At the MACE-MPA-0 (machine-learned potential) level, cubic SnGd3S (space group Pm-3m, #221) (remark: without LO-TO splitting) shows a highest optical phonon frequency at Γ of 335 cm^-1.
According to PBEsol+D3, trigonal InAlSi2Te6 (space group P312, #149) (remark: without LO-TO splitting) has a highest optical phonon frequency at Γ of 497 cm^-1.
According to GGA-PBEsol, PdCuIn2 (space group P-6m2) (remark: without LO-TO splitting) has a highest optical phonon frequency at Γ of 193 cm^-1.
According to SevenNet-l3i5 (machine-learned potential), monoclinic AgAuSr (space group C2/m, #12) (remark: without LO-TO splitting) has a highest optical phonon frequency at Γ of 126 cm^-1.
According to rVV10, trigonal Sb4TeSe3Cl4 (space group P3m1, #156) (remark: without LO-TO splitting) has a highest optical phonon frequency at Γ of 205 cm^-1.
At the GGA-PBEsol level, rhombohedral SnCoH6 (space group R-3, #148) (remark: without LO-TO splitting) shows a highest optical phonon frequency at Γ of 1846 cm^-1.
According to DFT-LDA, orthorhombic AuNCO (space group Cmcm, #63) (remark: without LO-TO splitting) has a highest optical phonon frequency at Γ of 2174 cm^-1.
At the GGA-PBEsol level, tetragonal HfCaN2 (space group I41/amd, #141) (remark: without LO-TO splitting) shows a highest optical phonon frequency at Γ of 552 cm^-1.
At the EAM (force field) level, orthorhombic Ni2Ag7 (space group Fmmm, #69) (remark: without LO-TO splitting) shows a highest optical phonon frequency at Γ of 182 cm^-1.
At the r²SCAN+D3(BJ) level, triclinic C26H18Se2 (space group P-1, #2) (at 0.5 GPa) (remark: without LO-TO splitting) shows a highest optical phonon frequency at Γ of 3217 cm^-1.
According to GGA-PBEsol, tetragonal Ir3FeMn4 (space group I4/mmm, #139) (remark: without LO-TO splitting) has a highest optical phonon frequency at Γ of 304 cm^-1.
At the PET-MAD-S 1.6 (machine-learned potential) level, K4Zn4As2BiSb (space group I4mm) (remark: without LO-TO splitting) shows a highest optical phonon frequency at Γ of 193 cm^-1.
At the MACE-MPA-0 (machine-learned potential) level, monoclinic NiPd6 (space group C2/m, #12) (remark: without LO-TO splitting) shows a highest optical phonon frequency at Γ of 194 cm^-1.
At the HSE level, trigonal Sb2B2P3As (space group P3m1, #156) (remark: without LO-TO splitting) shows a highest optical phonon frequency at Γ of 841 cm^-1.
According to MACE-MPA-0 (machine-learned potential), Zr3NbMg2C2 (space group P3m1) (remark: without LO-TO splitting) has a highest optical phonon frequency at Γ of 474 cm^-1.
At the GGA-PBEsol level, TiZrCN (space group P4/mmm) (remark: without LO-TO splitting) shows a highest optical phonon frequency at Γ of 645 cm^-1.
According to MACE-MPA-0 (machine-learned potential), tetragonal PtNi3Y4 (space group P4/mmm, #123) (remark: without LO-TO splitting) has a highest optical phonon frequency at Γ of 157 cm^-1.
According to SevenNet-0 (machine-learned potential), tetragonal ZrSr2O2S2 (space group I4/mmm, #139) (remark: without LO-TO splitting) has a highest optical phonon frequency at Γ of 418 cm^-1.
According to GAM, Ga2BN3 (space group Imm2) (at 7.5 GPa) (remark: without LO-TO splitting) has a highest optical phonon frequency at Γ of 896 cm^-1.
According to GGA-PBEsol, cubic SnHg3S4 (space group Pm-3m, #221) (remark: without LO-TO splitting) has a highest optical phonon frequency at Γ of 242 cm^-1.
According to GGA-PBEsol, monoclinic Al4BAs3Sb2 (space group Cm, #8) (remark: without LO-TO splitting) has a highest optical phonon frequency at Γ of 577 cm^-1.
According to HSE, trigonal Sn2AgAuNi (space group P3m1, #156) (remark: without LO-TO splitting) has a highest optical phonon frequency at Γ of 180 cm^-1.
At the GGA-PBEsol level, tetragonal Pt3BaB (space group P4mm, #99) (remark: without LO-TO splitting) shows a highest optical phonon frequency at Γ of 492 cm^-1.
According to DFT-LDA, tetragonal Ni9Fe2Cr (space group P4/mmm, #123) (remark: without LO-TO splitting) has a highest optical phonon frequency at Γ of 296 cm^-1.
At the MACE-MPA-0 (machine-learned potential) level, cubic MnZn6O8 (space group Fm-3m, #225) (remark: without LO-TO splitting) shows a highest optical phonon frequency at Γ of 561 cm^-1.
At the rVV10 level, monoclinic C4H8N2Te4 (space group C2/m, #12) (remark: without LO-TO splitting) shows a highest optical phonon frequency at Γ of 3110 cm^-1.
According to SevenNet-0 (machine-learned potential), monoclinic MoSr3S6 (space group C2/m, #12) (remark: doubtful: it relaxed to a cell whose proportions differ from the given one's by over 8%; without LO-TO splitting) has a highest optical phonon frequency at Γ of 383 cm^-1.
At the PET-MAD-S 1.6 (machine-learned potential) level, cubic InCaF6 (space group Fm-3m, #225) (remark: without LO-TO splitting) shows a highest optical phonon frequency at Γ of 540 cm^-1.
At the PET-OMAD-S (machine-learned potential) level, orthorhombic Mo6Ti (space group Fmmm, #69) (remark: without LO-TO splitting) shows a highest optical phonon frequency at Γ of 252 cm^-1.
According to GGA-PBEsol, orthorhombic ordered MgP0.5Sb1.5 (space group Cmc21, #36) (remark: without LO-TO splitting) has a highest optical phonon frequency at Γ of 328 cm^-1.
According to MACE-MPA-0 (machine-learned potential), tetragonal ZnRh5Co4 (space group P4/mmm, #123) (remark: without LO-TO splitting) has a highest optical phonon frequency at Γ of 229 cm^-1.
At the GGA-PBEsol level, AgAuPbO2 (space group C2/c) (remark: without LO-TO splitting) shows a highest optical phonon frequency at Γ of 529 cm^-1.